Compound, Symmetry, Functional, Result, expt.
SrCaFe2O5, P4/mmm, r²SCAN, net spin moment 1.11 μB per atom, -
Lu(OH)₃, "Cc, #9", r²SCAN, density 5.66 g/cm^3; E_hull (compound itself excluded from the hull) 19 meV atom⁻¹; cohesive energy Ec 4.89 eV per atom, -
GaSBr, "P4₂, #77", PBE, theoretical band gap 2.97 eV, -
TlPaF₆, "Fm3̄m, #225", r²SCAN, density 3.90 g/cm^3; E_hull (compound itself excluded from the hull) 39 meV atom⁻¹; cohesive energy Ec 5.23 eV per atom, -
Gd₆ZnAl₃, "Cmm2, #35", PBE, formation energy -0.32 eV per atom, -
VBN2, R3m, r²SCAN, density 5.05 g/cm^3; cohesive energy Ec 6.05 eV per atom, -
V₂FeSi, "Ama2, #40", r²SCAN, average volume per atom 12.1 Å³/atom, -
Cs₂S₂, "Immm, #71", r2SCAN+rVV10, density 3.30 g/cm^3; E_hull (compound itself excluded from the hull) 12 meV atom⁻¹; cohesive energy Ec 3.08 eV per atom, density = 3.83 g/cm³
perovskite RbUO₃, -, HSE06, theoretical band gap 3.74 eV, -
HgSc₂Se₄, "P3̄m1, #164", r2SCAN+rVV10, density 5.46 g/cm^3; E_hull (compound itself excluded from the hull) 91 meV atom⁻¹; cohesive energy Ec 4.25 eV per atom, -
KMgI₃, "R3̄, #148", HSE06, theoretical minimum direct energy gap 4.58 eV, -
CaCu₃Mn₃RuO₁₂, "R3̄, #148", r²SCAN, average volume per atom 9.5 Å³/atom, -